Computed values

Calculations on Mg$_{4}$SSe$_{2}$Te (No. 156) with PBE0 yield a calculated band gap of 3.11 eV.

With PBEsol, we obtain for Hf2SnGeO8 (Immm) a calculated band gap of 1.98 eV.